DFT results

[rev-vdW-DF2] ordered TiSe0.5S2.5 in Pm: ΔHf = -1.12 eV atom⁻¹
[r2SCAN] GaAl3NPAs2 in Cm: ΔHf = -0.66 eV atom⁻¹
[r²SCAN+D3(BJ)] Pd2S3 in Pmmn: ΔHf = -0.37 eV atom⁻¹
[PBEsol] BiInPd2Zr2 in I-42d: ΔHf = -0.64 eV atom⁻¹
[PBEsol+D3(BJ)] In2Ga3AlSb6 in P-4m2 (remark: doubtful: it includes the strain energy of another functional's geometry): ΔHf = -0.01 eV atom⁻¹
[PET-OMat-S+D3(BJ) (machine-learned potential)] GaInSSe in R3m: ΔHf = -0.56 eV atom⁻¹
[PBEsol] Zr3NbTa2Au4 in Amm2: ΔHf = -0.33 eV atom⁻¹
[PBEsol] InAl2NAs2 in P3m1: ΔHf = -0.30 eV atom⁻¹